r²SCAN run on rhombohedral AlZn16Ca2 (R3m) finished: position of the reflectivity dip = 670 nm, reflectance at the local minimum of the reflection spectrum = 65 %